DFT results

* (101) surface of α-cristobalite SiO2 with a single-silanol density of 4.9 nm⁻², etch step (*O)Si(CH3)3 + HCl(g) → *OH + SiCl(CH3)3(g) (HCl breaking the last Si-O back bond), periodic slab with a lateral area of 1.63 nm²: HSE06-D3(BJ)//r2SCAN+rVV10 (remark: r2SCAN+rVV10 missed its lab check on barriers) forward barrier from the adsorbed state 1.18 eV, saddle-point energy relative to the separated-reactant asymptote 0.92 eV, activation energy of the reverse reaction starting from the adsorbed products 1.19 eV, overall activation energy (maximum energy rise from any state to any later state, desorption included) 1.18 eV
* H-passivated Si(100)-2×1 with each dimer atom bonded to one H, reaction Si-H* + SiH3(NSi2H6) → Si-SiH3* + disilazane, lateral cell area: 1.18 nm²: ωB97M-V//r2SCAN+rVV10 (remark: r2SCAN+rVV10 missed its lab check on barriers) activation energy E_a referenced to the adsorbed state 1.82 eV, ΔE‡ relative to the separated reactants 1.24 eV